Simulation summary

With HSE06 on r²SCAN geometries, we obtain for an H atom (neighbours Zn at 1.65 Å (which has 3 O), Ga at 1.96 Å (3 O); nearest O at 2.52 and 2.55 Å) at an O vacancy holding one H (charge -1; as H on metal; the missing O was bonded to 2 Ga and 1 Zn; nearest metals Ga at 1.4 Å, Ga at 1.4 Å, Zn at 1.9 Å, Ga at 3.8 Å and In at 3.8 Å) in amorphous InGaZnO4 of low density (5.24 g/cm³) (remark: such values missed their lab check, which had only other elements; a learned potential made the glass; metals trap two of the electrons, and in HSE06 such forms are almost never as stable as charge +1) an electric quadrupole coupling constant C_Q of the ²H nucleus of 0.042 MHz and a η_Q of 0.61. Calculations on Ga substituting for one Mo atom 2.3 Å beneath the stepped Mo(321) surface with r²SCAN+rVV10 on rescaled rev-vdW-DF2 geometries (remark: the same calculation in rev-vdW-DF2 missed its lab check on pure metals) yield a ΔE_sub (Ga from GaH3(g) − 3/2 H2(g), Mo to Mo(s)) of -1.55 eV and an energy change on moving the impurity to this site from an equivalent site 4.0 Å below the surface of 0.12 eV. With rev-vdW-DF2, we obtain for a 3-atom Ta cluster on bare monoclinic HfO2(-111) (lowest form found, unreacted with the surface) (remark: the same calculation in r2SCAN+rVV10 missed its lab check; rests on an intact structure that is metastable against reacting with the surface) an energy released per atom when isolated adatoms aggregate into the cluster (positive if exothermic) of 2.10 eV and an E_detach (one atom to an isolated adatom) of 3.72 eV. With HSE06-D3(BJ) on r²SCAN+rVV10 geometries, we obtain for an isolated NO molecule on defect-free, free-standing hexagonal bilayer SiO2 (in its well within the opening) a total spin magnetic moment of 1 μ_B and a theoretical band gap at Γ for a periodic sheet of 84 atoms of 2.73 eV. Calculations on SiMe3Cl adsorbed on bare Ru(0001) (coverage 0.99 per nm², intact) with rev-vdW-DF2 (remark: at best metastable, as a reacted form is lower in r2SCAN+rVV10) yield a closest bonding distance of adsorbate Cl to surface Ru of 2.55 Å. With ωB97M-V//r²SCAN+rVV10, we obtain for the reaction H* + H* → H2(g) (recombinative desorption; both atoms leave one Ge atom) with both atoms from the first of two neighbouring top atoms that aren't dimerised (GeH-H and SnH-H) on H-covered Ge(001)-2×1 (2.56 nm² slab cell) (remark: r2SCAN+rVV10 missed its lab check on barriers) an activation energy barrier (E_a) of 1.82 eV and an energy barrier of the reverse surface reaction, from adsorbed products of 0.74 eV. With hybrid DFT (HSE06), we obtain for the Σ43 (335)[1-10] symmetric tilt grain boundary in diamond-cubic Si (remark: from thin grains and few k-points, so it can be tenths of an eV off; may depend on the cell's size) a theoretical bandgap of 1.39 eV, a position of the highest occupied level relative to the bulk valence band edge of -0.12 eV and an energy of the lowest empty state relative to the bulk conduction-band edge of 0.13 eV.